Mg-doped SiO2 glass (23 cation % Mg)
functional: r2SCAN+rVV10
remark: a learned potential made the glass
harmonic cV at 500 K: 0.992 kJ/(kg K)
harmonic cV at 600 K: 1.05 kJ/(kg K)